DFT results

r2SCAN+rVV10 gives an N atom (in C6H18HfN3; bonded to 2 C and Hf) of the adsorbed product of the step Hf(NMe2)4 → Hf(NMe2)3* + NMe2* on bare Rh(111) slab (coverage 1.01 per nm²) (remark: the product may have lower forms) a length of the N–C bond of 1.45 Å, a length of the N–Hf bond of 2.05 Å and a height h above the top non-H atom of the adsorbate-free slab of 3.8 Å. rev-vdW-DF2 on r2SCAN+rVV10 geometries gives the reaction Ga-O + H2O → Ga-OH + H-O of one molecule with one Ga-O bond in amorphous Ga2O3 (at one 1.82 Å bond picked as typical, with the attacked Ga bonded to 4 O, and the leaving O to 3 Ga at angles of 119° and 133° to the bond) (remark: barely checked against measurements; a learned potential made the glass; other bonds change too; probably about 0.2 eV too low, to judge by coupled cluster on molecules; the search is unsure in glasses with a metal; the attacked bond doesn't fully break) a reaction barrier measured from the free molecule and the empty glass of 1.36 eV and a reaction barrier measured from the molecule's most stable state beside the bond of 2.02 eV.